Calculated properties

formula, system, theory, remark, result
α-cristobalite SiO₂(101) at a hydroxyl coverage of 4.9 nm⁻² (one OH per silanol Si), "reaction Mg-O-H* + ZrCl4 → Mg-O-ZrCl3* + HCl (next cycle's ligand exchange; following O-H* + MgCp2 → O-Mg(C5H5)* + CpH and then O-Mg(C5H5)* + H2O → O-Mg(OH)* + CpH; the grafted Mg is bonded to two O and one OH of the surface), A_cell = 1.63 nm²", r2SCAN+rVV10, the reference surface relaxed to a lower form; the starting fragment isn't quite the equation's; the surface rearranged as it relaxed, "calculated gap of the thin slab with its surface states (before the step) 5.73 eV; calculated gap of the thin slab with its surface states (after the step, with any gaseous product gone) 4.76 eV"
fluorine-passivated Si(100)-2×1 surface with one fluorine atom on each dimer atom, "etch step (*Si)2(*SiF)SiF + ClF(g) → (*Si)2SiF2 + *SiClF (ClF breaking the Si-Si dimer bond), A_cell = 1.18 nm²", HSE06-D3(BJ)//r2SCAN+rVV10, "its k-points omit Γ, so the gap may be too wide", "calculated gap of the thin slab with its surface states (before the step) 1.88 eV; highest occupied level of the slab (before the step, relative to vacuum) -7.13 eV; lowest unoccupied level of the slab (before the step, relative to vacuum) -5.25 eV; calculated gap of the thin slab with its surface states (at the transition state) 1.80 eV"
β-Si3N4(0001) with 6.0 F and 6.0 NH per nm², "etch step (*N)SiF3 + HF(g) + NH3(g) → *NH + NH3(g) + SiF4(g) (HF breaking the last Si-N back bond, with NH3 as the proton's relay; once the site has reacted with 2 HF), 1.50 nm² cell", HSE06-D3(BJ)//r2SCAN+rVV10, one edge is a state of the slab's back, "calculated gap of the thin slab with its surface states (before the step) 4.99 eV; highest occupied level of the slab (before the step, relative to vacuum) -7.04 eV; lowest unoccupied level of the slab (before the step, relative to vacuum) -2.06 eV; calculated gap of the thin slab with its surface states (after the step, with any gaseous product gone) 4.99 eV; highest occupied level of the slab (after the step, with any gaseous product gone, relative to vacuum) -6.74 eV; lowest unoccupied level of the slab (after the step, with any gaseous product gone, relative to vacuum) -1.74 eV"
Ge(110) with a monolayer of H (one on each outermost Ge atom), "etch step (*Ge)(*GeH)2Ge• + C2F6(g) → (*Ge)(*GeH)2GeF + CF3(CF2)(g) (the dangling bond taking F from C2F6), A_cell = 1.36 nm²", HSE06-D3(BJ)//r2SCAN+rVV10, "its k-points omit Γ, so the gap may be too wide", "calculated gap of the thin slab with its surface states (before the step) 1.15 eV; highest occupied level of the slab (before the step, relative to vacuum) -5.03 eV; lowest unoccupied level of the slab (before the step, relative to vacuum) -3.88 eV; calculated gap of the thin slab with its surface states (at the transition state) 1.27 eV; calculated gap of the thin slab with its surface states (after the step, with any gaseous product gone) 2.47 eV; highest occupied level of the slab (after the step, with any gaseous product gone, relative to vacuum) -5.36 eV"